Formula  Symmetry  System  Theory  Remark  Result
monoclinic Li₄Ni₃Ti₂O₉  #12  -  DFT (r2SCAN)  the magnetic order is undecided  magnetization M 0.3 μ_B/atom
SiTe2  I-42d  carriers: electrons  PBEsol, with HSE06's band energies  -  μ_n from full matrix elements, maximum over axes 74 cm²/(V s); μ_n in the basal plane of a hexagonal, trigonal or tetragonal structure 59 cm²/(V s); c-axis electron mobility (tetragonal, trigonal or hexagonal) 74 cm²/(V s); electron weighted mobility μ_w (mobility × DOS mass^(3/2)) 49 cm²/(V s); electron transport relaxation time τ_e 22 fs; absolute value of the Seebeck coefficient S at n = 10¹⁸ cm⁻³ (n-type, same model) 430 uV/K
GaAlAs2  P3m1  -  r2SCAN+rVV10  -  ΔE_f -0.5 eV/atom
orthorhombic CsInSb₃P  #62  temperature: 300  Boltzmann equation in PET-MAD, on a structure that the potential relaxed and DFT didn't  -  average phonon thermal conductivity at room temperature from Boltzmann transport with an ML potential 1.33 W/m-K; maximum directional lattice thermal conductivity κ_lat at room temperature (BTE with MLIP force constants) 2.74 W/m-K; lowest principal lattice thermal conductivity (LTC) at room temperature from a phonon BTE calculation with a machine learning potential (MLP) 0.61 W/m-K; anisotropy factor κ_lat(max)/κ_lat(min) at room temperature from the BTE with MLIP force constants 4.46; average isotopically pure lattice thermal conductivity at room temperature (BTE, machine-learning potential) 1.34 W/m-K; mean relative phonon linewidth at room temperature (BTE, machine-learning potential) 1.29 %
orthorhombic BeCo₂O₄  #74  -  Boltzmann equation in the hybrid HSE06  -  coherence (tunnelling) conductivity normalised to total κ_L at room temperature (HSE06 + BTE) 1.74 %; ratio of largest to smallest principal lattice thermal conductivity at room temperature from the phonon Boltzmann equation at the HSE06 level 1.30; HSE06 lattice thermal conductivity along the least conductive direction at room temperature 33.3 W/m-K; average phonon broadening relative to mode frequency at room temperature from the BTE with the HSE06 hybrid functional 0.39 %; mean phonon thermal conductivity at room temperature from Boltzmann transport with the HSE06 hybrid functional 37.62 W/m-K
monoclinic TiGeO₄  #14  -  DFT (r2SCAN)  -  crystal density 5.18 g/cm3; E_compound − E_competing phases 46 meV/atom; cohesive energy of the solid 5.85 eV/atom
BaSnGe  Pnma  -  hybrid DFT (HSE06)  -  calculated direct gap E_g^dir 0.87 eV; calculated band-gap energy (incl. SOC) 0.78 eV
orthorhombic K₂AsP  #19  temperature: 600, bands: hse06, carriers: electrons, doping: 19  perturbation theory (r2SCAN)  -  clamped-ion permittivity ε_∞ used for AMSET transport calculations 6.1
delafossite CuAlO2  R-3m  temperature: 300, mass of: Cu, mass: 27.0  Boltzmann equation in r2SCAN, with Cu's mass set to 27  -  average lattice thermal conductivity at room temperature (BTE, r2SCAN) with the atomic mass of one element changed 66.86 W/m-K; lattice thermal conductivity along the most conductive direction at room temperature (BTE, r2SCAN, atomic mass of one element changed) 82.93 W/m-K; smallest principal component of the lattice thermal conductivity tensor at room temperature from the Boltzmann transport equation with r²SCAN and a modified mass for one element 58.83 W/m-K; ratio of κ_ph along the most conductive direction to that along the least conductive at room temperature with one element assigned a different mass (Boltzmann transport, r²SCAN meta-GGA) 1.41; orientationally averaged lattice thermal conductivity κ_l at room temperature with monoisotopic elements and mass substitution on one species (Peierls–Boltzmann equation, r2SCAN) 67.39 W/m-K; average frequency-normalised phonon broadening at room temperature from Boltzmann transport in r2SCAN with a modified mass for one element 1.38 %
trigonal Bi₆PoTe₂  #164  -  r2SCAN+D4  -  crystal density 9.16 g/cm3; E_compound − E_competing phases 128 meV/atom; N(E_F) 0.136 per eV per atom
triclinic Rb₇Th₂Se₈  #2  -  DFT (r2SCAN)  -  ΔE_f -1.6 eV/atom
SrAlO3  Pm-3m  -  DFT (r2SCAN)  -  spin polarization of the current (negative for minority spin) -100 %; lowest plasma frequency ω_p along any direction 3.02 eV; maximum plasma frequency over all directions 3.02 eV; ρλ 15.8 10⁻¹⁶ Ω m²; minimum ρλ over the transport axes 15.8 10⁻¹⁶ Ω m²; resistivity scaling figure of merit ρ_0 × λ (worst axis) 15.8 10⁻¹⁶ Ω m²